Na2TaO3 (C2/m) | DFT (r2SCAN) | density 6.564 g/cm³ | mean distance to the nearest neighbour 2.103 Å | lattice constant a 5.503 Å | lattice constant b 9.119 Å | lattice constant c 5.798 Å | β of the conventional cell 107.0 °
MgCd2ZnS4 (magnesium cadmium zinc sulfide) (P3m1, #156) | DFT (PBEsol) | density 4.040 g/cm³ | mean distance to the nearest neighbour 2.426 Å | lattice constant a 4.003 Å | lattice constant c 13.11 Å | mean distance from the S site to its 4 nearest neighbours 2.456 Å
SnO2 (P3221) | DFT (PBE) | density 4.519 g/cm³ | mean distance to the nearest neighbour 1.968 Å | lattice constant a 5.482 Å | lattice constant c 6.383 Å | mean distance from the Sn site to its 4 nearest neighbours 1.972 Å; vs measured: SnO2 (tetragonal, P42/mnm): density 6.85 g/cm³ (298 K)
TiNbRu2 intermetallic (Fm-3m, #225) | DFT (PBE) | density 9.311 g/cm³ | mean distance to the nearest neighbour 2.708 Å | lattice constant a 6.254 Å | mean distance from the Nb site to its 8 nearest neighbours 2.708 Å
spinel CdIn2O4 (Fd-3m) | DFT (PBE) | density 6.671 g/cm³ | mean distance to the nearest neighbour 2.216 Å | lattice constant a 9.316 Å | mean distance from the Cd site to its 4 nearest neighbours 2.227 Å; vs measured: density 6.92 g/cm³ (spinel, powder), a = 9.167 Å (spinel)
HfVO4 (hafnium vanadium oxide) (P-4m2, #115) | DFT (PBEsol) | density 8.092 g/cm³ | lattice constant a 3.456 Å | lattice constant c 5.040 Å | mean distance from the V site to its 4 nearest neighbours 1.958 Å
L12 LaPb3 (Pm-3m) | DFT (PBE) | density 10.25 g/cm³ | mean distance to the nearest neighbour 3.519 Å | lattice constant a 4.976 Å | mean distance from the Pb site to its 12 nearest neighbours 3.519 Å; vs measured: a = 4.89 Å (L1_2)
Ga2ScBN4 (Pm, #6) | DFT (PBE) | density 4.856 g/cm³ | mean distance to the nearest neighbour 1.797 Å | lattice constant a 4.879 Å | lattice constant b 3.131 Å | lattice constant c 5.623 Å | β of the conventional cell 90.06 °
MnFe3 intermetallic (P-6m2, #187) | DFT (LDA) | density 9.568 g/cm³ | mean distance to the nearest neighbour 2.363 Å | lattice constant a 2.415 Å | lattice constant c 7.646 Å | shortest distance from Fe to another atom 2.360 Å
TaNb3Si3Ge (Pm) | DFT (PBEsol) | density 7.990 g/cm³ | mean distance to the nearest neighbour 2.591 Å | lattice constant a 5.021 Å | lattice constant b 3.327 Å | lattice constant c 7.671 Å | β of the conventional cell 90.02 °
TiAlCaLaO6 (F-43m, #216) | DFT (PBEsol) | density 5.291 g/cm³ | mean distance to the nearest neighbour 2.042 Å | lattice constant a 7.601 Å | mean distance from the Ca site to its 12 nearest neighbours 2.688 Å
InLiS (indium lithium sulfide) (C2/m, #12) | DFT (PBEsol) | density 3.462 g/cm³ | mean distance to the nearest neighbour 2.408 Å | lattice constant a 6.598 Å | lattice constant b 8.486 Å | lattice constant c 10.61 Å | β of the conventional cell 96.59 °
Pb2PtMoH12 (C2/m) | DFT (PBE) | density 6.280 g/cm³ | mean distance to the nearest neighbour 1.788 Å | lattice constant a 5.859 Å | lattice constant b 7.152 Å | lattice constant c 9.068 Å | β of the conventional cell 93.06 °
HSe (P41212, #92) | r2SCAN+D3(BJ) | density 3.644 g/cm³ | mean distance to the nearest neighbour 1.484 Å | lattice constant a 4.480 Å | lattice constant c 14.53 Å | mean distance from the Se site to its first shell of neighbours 1.484 Å
WPO4 (I41/a, #88) | DFT (PBEsol) | density 8.213 g/cm³ | mean distance to the nearest neighbour 1.676 Å | lattice constant a 4.754 Å | lattice constant c 9.978 Å | mean distance from the P site to its 8 nearest neighbours 2.134 Å
CoRu2NiSi4 (cobalt ruthenium nickel silicide) (Pm, #6) | DFT (PBE) | density 6.967 g/cm³ | mean distance to the nearest neighbour 2.358 Å | lattice constant a 5.522 Å | lattice constant b 2.984 Å | lattice constant c 6.250 Å | β of the conventional cell 90.13 °
AlBiSe2Te (R3m, #160) | PBE+D3(BJ) | density 6.586 g/cm³ | mean distance to the nearest neighbour 2.765 Å | lattice constant a 3.991 Å | lattice constant c 28.60 Å | mean distance from the Al site to its 6 nearest neighbours 2.735 Å
zinc-blende ScN | DFT (PBEsol) | density 3.437 g/cm³ | mean distance to the nearest neighbour 2.099 Å | lattice constant a 4.848 Å | mean distance from the Sc site to its 4 nearest neighbours 2.099 Å; vs measured: ScN (B1, Fm-3m): density 4.21 g/cm³
PbGeBi2 (R3m, #160) | rev-vdW-DF2 | density 8.426 g/cm³ | mean distance to the nearest neighbour 2.917 Å | lattice constant a 3.938 Å | lattice constant c 30.71 Å | mean distance from the Bi site to its first shell of neighbours 2.795 Å
Sr2CuWO6 (Fm-3m) | DFT (PBEsol) | density 7.003 g/cm³ | mean distance to the nearest neighbour 2.103 Å | lattice constant a 7.894 Å | mean distance from the W site to its 6 nearest neighbours 1.916 Å
CSi7 (R3m, #160) | DFT (PBE) | density 2.416 g/cm³ | mean distance to the nearest neighbour 2.193 Å | lattice constant a 3.688 Å | lattice constant c 36.51 Å | mean distance from the C site to its 4 nearest neighbours 2.131 Å
B2 TiRu | DFT (PBEsol) | density 8.763 g/cm³ | mean distance to the nearest neighbour 2.637 Å | lattice constant a 3.045 Å | mean distance from the Ti site to its 8 nearest neighbours 2.637 Å; vs measured: a = 3.06 Å (CsCl type)
TiNbPt4Al2 intermetallic (P4/mmm, #123) | DFT (PBE) | density 13.00 g/cm³ | mean distance to the nearest neighbour 2.746 Å | lattice constant a 4.052 Å | lattice constant c 7.589 Å | mean distance from the Pt site to its 8 nearest neighbours 2.776 Å
AlN (F-43m) | DFT (PBEsol) | density 3.245 g/cm³ | mean distance to the nearest neighbour 1.896 Å | lattice constant a 4.378 Å | mean distance from the Al site to its 4 nearest neighbours 1.896 Å; vs measured: a = 4.38 Å (zincblende); AlN (P63mc): density 3.255 g/cm³ (ceramic, 98-99.8% purity)